## step CH$_{3}$OH* → CH$_{3}$O* + H* on p-cymene-precovered Ru(0001) (0.6 p-cymene/nm²), 1.59 nm² cell, cymene: p-cymene
rev-vdW-DF2 results
remark: this method missed its lab check on clean surfaces' barriers; the clean surface's cell may differ in width
energy of the transition state less that on the clean surface, both relative to the gas: 0.01 eV

## reaction MoCp(CO)2(NO)* + O* → Mo(CO)2(NO)* + cyclo[CH(O)CHCHCHCH]* on Mo(321) precovered with 10.8 O per nm², supercell area of 1.67 nm²
optB88-vdW//rev-vdW-DF2 results
remark: the same calculation in rev-vdW-DF2 missed its lab check on clean surfaces' barriers; the surface itself rearranges; the layer rearranges into a higher form than its reference, and a lower one may exist; only an estimate, as no saddle converged; the clean surface's cell may differ in width; the clean surface's value is doubtful
energy of the transition state less that on the clean surface, both relative to the gas: 2.98 eV

## reaction H2O2* → 2 OH* on Rh(111) precovered with 2.5 Me-amd per nm², 1.57 nm² cell, Me-amd: N,N'-dimethylacetamidinate
optB88-vdW//rev-vdW-DF2 results
remark: the same calculation in rev-vdW-DF2 missed its lab check on clean surfaces' barriers; the clean surface's value is doubtful; the clean surface's cell may differ in width
energy of the transition state less that on the clean surface, both relative to the gas: -0.26 eV

## reaction of adsorbed Ir(CH$_{2}$CHCH$_{2}$)$_{3}$ with adsorbed O to give adsorbed Ir(CH$_{2}$CHCH$_{2}$)$_{2}$(CH$_{2}$CHCH) and adsorbed OH on Ir(111) pre-covered with 5.0 O atoms per nm², supercell area of 1.61 nm²
optB88-vdW//rev-vdW-DF2 results
remark: the same calculation in rev-vdW-DF2 missed its lab check on clean surfaces' barriers; the barrier may be too high, as the path starts above the reactants' lowest state; the clean surface's cell may differ in width; it binds differently on the clean surface
energy of the transition state less that on the clean surface, both relative to the gas: 0.57 eV